Crystal & Case & Method & Remark & Result \\
\hline
gaseous WF5(OEt) & name: ethoxopentafluorotungsten & ωB97M-V//ωB97X-D3(BJ) & - & W 5d weight in the excess-electron MO of the relaxed anion 66 %; F 2p weight in the excess-electron MO of the relaxed anion 26 %; contribution from outside the free atoms' occupied shells to the extra electron's orbital in the optimised anion 7 %; r$_{rms}$ of the extra electron's orbital in the relaxed anion 1.3 Å \\
gaseous WF5(OtBu) & name: (tert-butoxo)pentafluorotungsten & ωB97M-V//ωB97X-D3(BJ) & - & W 5d weight in the excess-electron MO of the relaxed anion 67 %; F 2p weight in the excess-electron MO of the relaxed anion 26 %; contribution from outside the free atoms' occupied shells to the extra electron's orbital in the optimised anion 7 %; r$_{rms}$ of the extra electron's orbital in the relaxed anion 1.3 Å \\
gaseous WOCl4(SMe2) & name: tetrachloro(dimethyl sulfide)oxotungsten & ωB97M-V//ωB97X-D3(BJ) & - & W 5d weight in the excess-electron MO of the relaxed anion 68 %; Cl 3p weight in the excess-electron MO of the relaxed anion 28 %; r$_{rms}$ of the extra electron's orbital in the relaxed anion 1.7 Å \\
gaseous WOF4(NHMe2) & name: (dimethylamine)tetrafluorooxotungsten & ωB97M-V//ωB97X-D3(BJ) & - & W 5d weight in the excess-electron MO of the relaxed anion 71 %; F 2p weight in the excess-electron MO of the relaxed anion 22 %; contribution from outside the free atoms' occupied shells to the extra electron's orbital in the optimised anion 6 %; r$_{rms}$ of the extra electron's orbital in the relaxed anion 1.3 Å \\
gaseous WCl5(SMe2) & name: pentachloro(dimethyl sulfide)tungsten & ωB97M-V//ωB97X-D3(BJ) & - & W 5d weight in the excess-electron MO of the relaxed anion 67 %; Cl 3p weight in the excess-electron MO of the relaxed anion 28 %; r$_{rms}$ of the extra electron's orbital in the relaxed anion 1.8 Å \\
gaseous WO2S & name: dioxosulfidotungsten & ωB97M-V//ωB97X-D3(BJ) & - & W 5d weight in the excess-electron MO of the relaxed anion 60 %; W 6s weight in the excess-electron MO of the relaxed anion 28 %; O 2p weight in the excess-electron MO of the relaxed anion 8 %; r$_{rms}$ of the extra electron's orbital in the relaxed anion 1.5 Å \\
gaseous WO2(NMe2) & name: (dimethylamido)dioxotungsten & ωB97M-V//ωB97X-D3(BJ) & - & W 5d weight in the excess-electron MO of the relaxed anion 60 %; W 6s weight in the excess-electron MO of the relaxed anion 36 %; r$_{rms}$ of the extra electron's orbital in the relaxed anion 1.6 Å \\
gaseous WF2 & name: tungsten difluoride & ωB97M-V//ωB97X-D3(BJ) & a ground state's spin is unsure & W 5d weight in the excess-electron MO of the relaxed anion 83 %; F 2p weight in the excess-electron MO of the relaxed anion 14 %; r$_{rms}$ of the extra electron's orbital in the relaxed anion 1.3 Å \\
gaseous WF3(NH2) & name: amidotrifluorotungsten & ωB97M-V//ωB97X-D3(BJ) & - & W 5d weight in the excess-electron MO of the relaxed anion 77 %; F 2p weight in the excess-electron MO of the relaxed anion 14 %; contribution from outside the free atoms' occupied shells to the extra electron's orbital in the optimised anion 4 %; r$_{rms}$ of the extra electron's orbital in the relaxed anion 1.3 Å \\
gaseous WF4Cl & name: chlorotetrafluorotungsten & ωB97M-V//ωB97X-D3(BJ) & - & W 5d weight in the excess-electron MO of the relaxed anion 69 %; F 2p weight in the excess-electron MO of the relaxed anion 16 %; Cl 3p weight in the excess-electron MO of the relaxed anion 9 %; contribution from outside the free atoms' occupied shells to the extra electron's orbital in the optimised anion 5 %; r$_{rms}$ of the extra electron's orbital in the relaxed anion 1.5 Å \\
gaseous WOBr4 & name: tetrabromooxotungsten & ωB97M-V//ωB97X-D3(BJ) & - & W 5d weight in the excess-electron MO of the relaxed anion 68 %; Br 4p weight in the excess-electron MO of the relaxed anion 30 %; r$_{rms}$ of the extra electron's orbital in the relaxed anion 1.8 Å \\
gaseous W(CF3)Cl5 & name: pentachloro(trifluoromethyl)tungsten & ωB97M-V//ωB97X-D3(BJ) & - & W 5d weight in the excess-electron MO of the relaxed anion 66 %; Cl 3p weight in the excess-electron MO of the relaxed anion 31 %; r$_{rms}$ of the extra electron's orbital in the relaxed anion 1.7 Å \\
gaseous WPhF5 & name: pentafluoro(phenyl)tungsten & ωB97M-V//ωB97X-D3(BJ) & - & W 5d weight in the excess-electron MO of the relaxed anion 70 %; F 2p weight in the excess-electron MO of the relaxed anion 22 %; contribution from outside the free atoms' occupied shells to the extra electron's orbital in the optimised anion 5 %; r$_{rms}$ of the extra electron's orbital in the relaxed anion 1.4 Å \\
gaseous WF3Cl3 & name: trichlorotrifluorotungsten & ωB97M-V//ωB97X-D3(BJ) & - & W 5d weight in the excess-electron MO of the relaxed anion 62 %; Cl 3p weight in the excess-electron MO of the relaxed anion 27 %; F 2p weight in the excess-electron MO of the relaxed anion 7 %; contribution from outside the free atoms' occupied shells to the extra electron's orbital in the optimised anion 4 %; r$_{rms}$ of the extra electron's orbital in the relaxed anion 1.7 Å \\
gaseous WHCl4 & name: tetrachlorohydridotungsten & ωB97M-V//ωB97X-D3(BJ) & - & W 5d weight in the excess-electron MO of the relaxed anion 73 %; Cl 3p weight in the excess-electron MO of the relaxed anion 24 %; r$_{rms}$ of the extra electron's orbital in the relaxed anion 1.6 Å \\
gaseous W(vinyl)F5 & name: pentafluoro(vinyl)tungsten & ωB97M-V//ωB97X-D3(BJ) & - & W 5d weight in the excess-electron MO of the relaxed anion 64 %; F 2p weight in the excess-electron MO of the relaxed anion 20 %; C 2p weight in the excess-electron MO of the relaxed anion 11 %; contribution from outside the free atoms' occupied shells to the extra electron's orbital in the optimised anion 5 %; r$_{rms}$ of the extra electron's orbital in the relaxed anion 1.6 Å \\
gaseous WO2(NH2)2 & name: diamidodioxotungsten & ωB97M-V//ωB97X-D3(BJ) & - & W 5d weight in the excess-electron MO of the relaxed anion 65 %; O 2p weight in the excess-electron MO of the relaxed anion 12 %; W 6s weight in the excess-electron MO of the relaxed anion 9 %; H 1s weight in the excess-electron MO of the relaxed anion 6 %; N 2p weight in the excess-electron MO of the relaxed anion 4 %; r$_{rms}$ of the extra electron's orbital in the relaxed anion 1.6 Å \\
gaseous WH2Cl3 & name: trichlorodihydridotungsten & ωB97M-V//ωB97X-D3(BJ) & - & W 5d weight in the excess-electron MO of the relaxed anion 76 %; Cl 3p weight in the excess-electron MO of the relaxed anion 21 %; r$_{rms}$ of the extra electron's orbital in the relaxed anion 1.6 Å \\
gaseous WFCl5 & name: pentachlorofluorotungsten & ωB97M-V//ωB97X-D3(BJ) & - & W 5d weight in the excess-electron MO of the relaxed anion 61 %; Cl 3p weight in the excess-electron MO of the relaxed anion 35 %; r$_{rms}$ of the extra electron's orbital in the relaxed anion 1.8 Å \\
gaseous WF5(OiPr) & name: pentafluoro(isopropoxo)tungsten & ωB97M-V//ωB97X-D3(BJ) & - & W 5d weight in the excess-electron MO of the relaxed anion 66 %; F 2p weight in the excess-electron MO of the relaxed anion 26 %; contribution from outside the free atoms' occupied shells to the extra electron's orbital in the optimised anion 7 %; r$_{rms}$ of the extra electron's orbital in the relaxed anion 1.3 Å \\
gaseous WOF4(AsH3) & name: (arsine)tetrafluorooxotungsten & ωB97M-V//ωB97X-D3(BJ) & - & W 5d weight in the excess-electron MO of the relaxed anion 71 %; F 2p weight in the excess-electron MO of the relaxed anion 23 %; contribution from outside the free atoms' occupied shells to the extra electron's orbital in the optimised anion 6 %; r$_{rms}$ of the extra electron's orbital in the relaxed anion 1.3 Å \\